Task: estimate the DFT (PBEsol) result for NaInS2 (R3m).
Answer: single-crystal elastic constant C13 20.99 GPa, single-crystal elastic constant C33 94.36 GPa, single-crystal elastic constant C44 12.51 GPa, polycrystalline Poisson's ratio ν (Hill average) 0.303, isotropic aggregate VP 4.527 km/s and polycrystalline transverse sound velocity 2.408 km/s

Task: estimate the AM05 result for CsBeSb (P-6m2).
Answer: single-crystal elastic constant C13 5.52 GPa, single-crystal elastic constant C33 53.16 GPa, single-crystal elastic constant C44 12.99 GPa, polycrystalline Poisson's ratio ν (Hill average) 0.211, isotropic aggregate VP 3.528 km/s and polycrystalline transverse sound velocity 2.134 km/s

Q: What does DFT (PBEsol) give for MgCdZn₃Te₅ (No. 160)?
A: The single-crystal elastic constant C13 is 28.31 GPa, the single-crystal elastic constant C33 is 82.26 GPa, the single-crystal elastic constant C44 is 14.18 GPa, the polycrystalline Poisson's ratio ν (Hill average) is 0.325, the isotropic aggregate VP is 3.570 km/s and the polycrystalline transverse sound velocity is 1.819 km/s.

Task: estimate the DFT (PBEsol) result for LaZr₂Ni (No. 123).
Answer: single-crystal elastic constant C13 55.46 GPa, single-crystal elastic constant C33 103.1 GPa, single-crystal elastic constant C44 28.05 GPa, polarization-averaged intraband plasma energy 4.151 eV, intraband plasma frequency ωp (E ∥ ab) 4.065 eV and Drude plasma energy ħω_p along the c axis 4.318 eV